Simulation summary

Within PBE, ordered Sc₀.₅Al₀.₅N (C2/m) (remark: doubtful: it includes the strain energy of another functional's geometry) is found to have an E_f of -1.47 eV per atom.